First-principles data

## monoclinic GaLa₂Mg₃Ni₂ in Cm, No. 8
DFT (r2SCAN) results
450 nm reflectance: 59 %
550 nm reflectance: 59 %
633 nm reflectance: 59 %
650 nm reflectance: 58 %

## orthorhombic BiCSnY₄ in Cmcm, No. 63
DFT (r2SCAN) results
450 nm reflectance: 39 %
550 nm reflectance: 41 %
633 nm reflectance: 39 %
650 nm reflectance: 39 %

## Pd8SnSb2 in C2/m
DFT (r2SCAN) results
450 nm reflectance: 50 %
550 nm reflectance: 57 %
633 nm reflectance: 59 %
650 nm reflectance: 59 %

## orthorhombic As₃BaCu₂Zn₂ in Cmcm, No. 63
DFT (r2SCAN) results
450 nm reflectance: 44 %
550 nm reflectance: 41 %
633 nm reflectance: 35 %
650 nm reflectance: 33 %

## tetragonal Ho₂Si₄Ti₃ in P4₁2₁2, No. 92
DFT (r2SCAN) results
450 nm reflectance: 44 %
550 nm reflectance: 47 %
633 nm reflectance: 47 %
650 nm reflectance: 47 %

## monoclinic Ag₆Mg₅Y in P2/m, No. 10
DFT (r2SCAN) results
450 nm reflectance: 72 %
550 nm reflectance: 76 %
633 nm reflectance: 76 %
650 nm reflectance: 75 %

## tetragonal P₃Pd₇ScSr₂ in I4̄m2, No. 119
DFT (r2SCAN) results
450 nm reflectance: 42 %
550 nm reflectance: 53 %
633 nm reflectance: 54 %
650 nm reflectance: 54 %

## cubic Fe₂NbRu in F4̄3m, No. 216
DFT (r2SCAN) results
450 nm reflectance: 56 %
550 nm reflectance: 55 %
633 nm reflectance: 56 %
650 nm reflectance: 57 %

## hexagonal HgSe in P6₃/m, No. 176
r2SCAN+rVV10 results
450 nm reflectance: 27 %
550 nm reflectance: 25 %
633 nm reflectance: 25 %
650 nm reflectance: 25 %

## orthorhombic GaSeY₂ in Cmcm, No. 63
DFT (r2SCAN) results
450 nm reflectance: 33 %
550 nm reflectance: 39 %
633 nm reflectance: 42 %
650 nm reflectance: 43 %

## cubic CoGaRhTi in F4̄3m, No. 216
DFT (r2SCAN) results
450 nm reflectance: 52 %
550 nm reflectance: 51 %
633 nm reflectance: 47 %
650 nm reflectance: 46 %

## tetragonal AgBa₂Pt₃Sb₄ in P4̄m2, No. 115
r2SCAN+rVV10 results
450 nm reflectance: 40 %
550 nm reflectance: 38 %
633 nm reflectance: 42 %
650 nm reflectance: 44 %

## hexagonal As₃Pd₆Y₂ in P6̄2m, No. 189
DFT (r2SCAN) results
450 nm reflectance: 51 %
550 nm reflectance: 56 %
633 nm reflectance: 54 %
650 nm reflectance: 54 %

## tetragonal Ga₂NbRh₃ in P4/mmm, No. 123
DFT (r2SCAN) results
450 nm reflectance: 49 %
550 nm reflectance: 56 %
633 nm reflectance: 56 %
650 nm reflectance: 56 %

## monoclinic ordered TiSe₁.₅S₀.₅ in Pm, No. 6
r2SCAN+rVV10 results
450 nm reflectance: 28 %
550 nm reflectance: 36 %
633 nm reflectance: 50 %
650 nm reflectance: 51 %

## rhombohedral La₂Pd₆Si in R3̄m, No. 166
DFT (r2SCAN) results
450 nm reflectance: 49 %
550 nm reflectance: 49 %
633 nm reflectance: 48 %
650 nm reflectance: 48 %

## rhombohedral Cu₂Ga₇Sc₃ in R3̄m, No. 166
DFT (r2SCAN) results
450 nm reflectance: 59 %
550 nm reflectance: 58 %
633 nm reflectance: 60 %
650 nm reflectance: 60 %

## tetragonal Hf₄NiRh in I422, No. 97
DFT (r2SCAN) results
450 nm reflectance: 54 %
550 nm reflectance: 57 %
633 nm reflectance: 59 %
650 nm reflectance: 60 %

## monoclinic Au₃Sb₂Sn₂ in C2/m, No. 12
r2SCAN+rVV10 results
450 nm reflectance: 71 %
550 nm reflectance: 71 %
633 nm reflectance: 71 %
650 nm reflectance: 71 %

## AuSn3As2 in Immm
DFT (r2SCAN) results
450 nm reflectance: 77 %
550 nm reflectance: 78 %
633 nm reflectance: 79 %
650 nm reflectance: 79 %

## Pt2InGa in Pmmn
DFT (r2SCAN) results
450 nm reflectance: 50 %
550 nm reflectance: 52 %
633 nm reflectance: 53 %
650 nm reflectance: 53 %

## monoclinic Pt₄RhTi in C2/m, No. 12
DFT (r2SCAN) results
450 nm reflectance: 67 %
550 nm reflectance: 65 %
633 nm reflectance: 65 %
650 nm reflectance: 65 %

## tetragonal Au₂RuSc₃ in P4/mmm, No. 123
DFT (r2SCAN) results
450 nm reflectance: 37 %
550 nm reflectance: 46 %
633 nm reflectance: 48 %
650 nm reflectance: 49 %

## orthorhombic BiP₂Sc₄ in Cmcm, No. 63
DFT (r2SCAN) results
450 nm reflectance: 41 %
550 nm reflectance: 42 %
633 nm reflectance: 40 %
650 nm reflectance: 39 %

## Y2Zr3Zn2 in R3m
DFT (r2SCAN) results
450 nm reflectance: 56 %
550 nm reflectance: 59 %
633 nm reflectance: 58 %
650 nm reflectance: 58 %

## monoclinic Mg₈RhZn₂ in C2/m, No. 12
DFT (r2SCAN) results
450 nm reflectance: 74 %
550 nm reflectance: 72 %
633 nm reflectance: 72 %
650 nm reflectance: 72 %

## orthorhombic B₂Nb₂Ru₅Sc in Cmmm, No. 65
DFT (r2SCAN) results
450 nm reflectance: 57 %
550 nm reflectance: 56 %
633 nm reflectance: 57 %
650 nm reflectance: 56 %

## C15 TbMn2 in Fd-3m
DFT (r2SCAN) results
450 nm reflectance: 49 %
550 nm reflectance: 49 %
633 nm reflectance: 54 %
650 nm reflectance: 55 %

## tetragonal AuBi₂Pr in P4/nmm, No. 129
r2SCAN+rVV10 results
450 nm reflectance: 61 %
550 nm reflectance: 63 %
633 nm reflectance: 63 %
650 nm reflectance: 63 %

## BaLaAg2 in P4/mmm
DFT (r2SCAN) results
450 nm reflectance: 42 %
550 nm reflectance: 44 %
633 nm reflectance: 44 %
650 nm reflectance: 43 %

## tetragonal AuBa₂In₇ in P4mm, No. 99
DFT (r2SCAN) results
450 nm reflectance: 60 %
550 nm reflectance: 59 %
633 nm reflectance: 59 %
650 nm reflectance: 59 %

## Sr3Ag4Al2 in C2/m
DFT (r2SCAN) results
450 nm reflectance: 63 %
550 nm reflectance: 65 %
633 nm reflectance: 64 %
650 nm reflectance: 64 %